Simulation summary

Pt substituting for Ir in Ba2IrBiN [P4/mmm] (1 in 6) was studied in DFT-PBEsol, where its mean density of states in a window of roughly ±0.4 eV centred on E_F equals 0.407 states/eV per atom. Within r2SCAN+rVV10, a neutral Va_Zn center (site 3 of 3) in tetragonal Ca2Zn4InGa3 [No. 115] (30-atom cell) is found to have a mean density of states in a window of roughly ±0.4 eV centred on E_F of 0.348 states/eV per atom. Ta substituting for Sc in ScNi2P2 [P-3m1] (1 in 6) was studied in AM05, where its mean density of states in a window of roughly ±0.4 eV centred on E_F equals 0.689 states/eV per atom. Within DFT (LDA), a Ta_Hf center in trigonal HfSnSe2Te2 [No. 164] (1 in 4) is found to have a mean density of states in a window of roughly ±0.4 eV centred on E_F of 0.266 states/eV per atom. Within DFT-r2SCAN, a neutral Ti_Hf center in rhombohedral Hf3Ti4TaN8 [No. 166] (32-atom cell) is found to have a mean density of states in a window of roughly ±0.4 eV centred on E_F of 0.395 states/eV per atom. Within r2SCAN+SOC, a Mg_In center in cubic HfAu2In [No. 225] (1 in 8) is found to have a mean density of states in a window of roughly ±0.4 eV centred on E_F of 0.274 states/eV per atom. A C_N center (site 1 of 2) in triclinic Zr4N3 [No. 2] (1 in 12) was studied in DFT-r2SCAN, where its mean density of states in a window of roughly ±0.4 eV centred on E_F equals 0.357 states/eV per atom. trigonal Ba3NbCr2O9 [No. 164] was studied in r2SCAN+rVV10, where its mean density of states in a window of roughly ±0.4 eV centred on E_F equals 0.398 states/eV per atom and its largest single-site spin moment (m_max) equals 2.145 μB. Within DFT-r2SCAN, an As_Se center (next to 4 In) in rhombohedral CaMnIn4Se8 [No. 160] (1 in 16) is found to have a mean density of states in a window of roughly ±0.4 eV centred on E_F of 0.180 states/eV per atom, a spin polarization P close to the Fermi level of 81.50 %, a total magnetization of the cell of 8.969 μB and a largest single-site spin moment (m_max) of 4.371 μB. Within SOGGA11, rhombohedral Ti4VC2N3 [No. 160] is found to have a mean density of states in a window of roughly ±0.4 eV centred on E_F of 0.410 states/eV per atom. Within r2SCAN+rVV10, PtAuCuIn [I-4m2] is found to have a mean density of states in a window of roughly ±0.4 eV centred on E_F of 0.297 states/eV per atom. Within TM, a neutral W vacancy in WRu3Ge4 [R3] (32-atom cell) is found to have a mean density of states in a window of roughly ±0.4 eV centred on E_F of 0.560 states/eV per atom. Within DFT (LDA), orthorhombic PbSi3C2Ge2 [No. 42] is found to have a mean density of states in a window of roughly ±0.4 eV centred on E_F of 0.282 states/eV per atom. Within DFT (LDA), tetragonal Sc3ZrSn2 [No. 115] is found to have a mean density of states in a window of roughly ±0.4 eV centred on E_F of 0.915 states/eV per atom. orthorhombic Cu3AsSe4 [No. 25] was studied in DFT-PBEsol, where its mean density of states in a window of roughly ±0.4 eV centred on E_F equals 0.524 states/eV per atom. Pd substituting for Hf in rock-salt HfC [Fm-3m] (1 in 16) was studied in HSE12s, where its mean density of states in a window of roughly ±0.4 eV centred on E_F equals 0.089 states/eV per atom. tetragonal BaNiRuGe2 [No. 119] was studied in DFT-PBEsol, where its mean density of states in a window of roughly ±0.4 eV centred on E_F equals 0.402 states/eV per atom. cubic ordered Nb3Se0.5S0.5 [No. 200] was studied in DFT-PBEsol, where its mean density of states in a window of roughly ±0.4 eV centred on E_F equals 0.554 states/eV per atom and its mixing energy relative to Nb3S and Nb3Se in the Pm-3n structure equals 6.739 meV per atom. Within HSE06+D3(BJ), a neutral Va_Se center (site 1 of 5) in trigonal Zr4SnSe5Te5 [No. 156] (45-atom cell) is found to have a mean density of states in a window of roughly ±0.4 eV centred on E_F of 0.263 states/eV per atom. A neutral Ga-on-Al antisite (9-fold site) in Ca2GaAl2 [C2/m] (30-atom cell) was studied in DFT-HSE06, where its mean density of states in a window of roughly ±0.4 eV centred on E_F equals 0.345 states/eV per atom. monoclinic ordered Ta2.5Nb2.5W [No. 12] was studied in r2SCAN+SOC, where its mean density of states in a window of roughly ±0.4 eV centred on E_F equals 1.112 states/eV per atom. Within DFT (LDA), Hf2Cr3Si [P63/mmc] is found to have a mean density of states in a window of roughly ±0.4 eV centred on E_F of 0.855 states/eV per atom. Within DFT-HSE06, a neutral Va_As center (site 5 of 5) in monoclinic ordered MoP0.75As1.25 [No. 8] (36-atom cell) is found to have a mean density of states in a window of roughly ±0.4 eV centred on E_F of 0.299 states/eV per atom. L12 NbRu3 was studied in LAK, where its mean density of states in a window of roughly ±0.4 eV centred on E_F equals 1.122 states/eV per atom. Within DFT-HSE06, a Cu_Mn center in cubic TiMoMn4 [No. 216] (1 in 16) is found to have a mean density of states in a window of roughly ±0.4 eV centred on E_F of 0.773 states/eV per atom. Sn substituting for Zn in AuCu3Zn4 [P4/mmm] (1 in 16) was studied in r2SCAN+SOC, where its mean density of states in a window of roughly ±0.4 eV centred on E_F equals 0.234 states/eV per atom. An In_Au center (site 1 of 3) in orthorhombic La2Au4Ga3Si [No. 21] (1 in 12) was studied in r2SCAN+D4+SOC, where its mean density of states in a window of roughly ±0.4 eV centred on E_F equals 0.423 states/eV per atom. Within DFT-PBEsol, tetragonal MoPt3 [No. 123] is found to have a mean density of states in a window of roughly ±0.4 eV centred on E_F of 0.812 states/eV per atom. A Rh_Ir center in rhombohedral Y2Ir3Zn [No. 166] (1 in 12) was studied in HSE12s, where its mean density of states in a window of roughly ±0.4 eV centred on E_F equals 0.509 states/eV per atom. A Pd_Rh center in tetragonal ScRh2CoC [No. 123] (1 in 12) was studied in vdW-DF3-opt2, where its mean density of states in a window of roughly ±0.4 eV centred on E_F equals 0.425 states/eV per atom. A W_Ta center (site 3 of 3) in hexagonal Ta5CN4 [No. 187] (5% W) was studied in HISS, where its mean density of states in a window of roughly ±0.4 eV centred on E_F equals 0.164 states/eV per atom. A S_O center (next to 1 Cr, 2 Ni and 1 Zn) in orthorhombic ZnCrNiO4 [No. 74] (1 in 16) was studied in DFT-r2SCAN, where its mean density of states in a window of roughly ±0.4 eV centred on E_F equals 0.303 states/eV per atom, its spin polarization P close to the Fermi level equals 99.71 %, its total magnetization of the cell equals 16 μB and its largest single-site spin moment (m_max) equals 2.483 μB.